- amorphous In-Ga-Zn oxide (In:Ga:Zn = 4:1:1), O vacancy with one H 4.0 Å away (charge 0; as H on metal; the missing O was bonded to 3 In and 1 Ga; the metals nearest to the vacant site are In at 1.8 Å, In at 1.9 Å, In at 2.5 Å, In at 3.3 Å and In at 3.4 Å): LAK on r²SCAN geometries (remark: not checked against measurements; a learned potential made the glass; it may ionize in a larger cell; this form is never the stable one in HSE06) RMS field spread σ_B of the whole In, Ga and H EPR hyperfine pattern about its center of gravity 238.9 mT, residual In, Ga and H hyperfine-induced ESR width without the dominant nucleus (SD of the full spectrum about its centre) 156.1 mT, spin participation number divided by the number of atoms in the cell (N ≈ 170) 0.055